First-principles data

[r2SCAN on HSE06 geometries] α-alumina, Mg–Mg complex (Mg(Al)–Mg(Al)), charge -1, spin 1/2, about C1 symmetry, nucleus: O with 2 Al at 1.83 to 1.95 Å and 2 Mg at 2.02 to 2.29 Å, with the most spin: ¹⁷O nuclear quadrupole coupling e²Qq/h = -11.0 MHz, net unpaired spin inside the atomic Voronoi polyhedron = 0.626 electrons
[DD-PBE0 on HSE06 geometries] monoclinic hafnium oxide (space group P2₁/c), Rh dopant on a Hf site (Rh(Hf)), charge +2, spin 3/2, about C1 symmetry, nucleus: O with 3 Hf at 2.05 to 2.12 Å, 5.18 Å from the atom with the most spin (remark: a lower, rearranged state exists; the sign means little, as η is near 1): ¹⁷O nuclear quadrupole coupling e²Qq/h = -0.74 MHz
[r2SCAN on HSE06 geometries] monoclinic zirconia (space group P2₁/c), Si–Ta complex (Si(Zr)–Ta(Zr)), charge 0, spin 1/2, about C1 symmetry, nucleus: O with 3 Zr at 2.07 to 2.17 Å, 2.8 Å from the atom with the most spin (remark: this charge is never the stable one): ¹⁷O nuclear quadrupole coupling e²Qq/h = -0.96 MHz, net unpaired spin inside the atomic Voronoi polyhedron = 0.033 electrons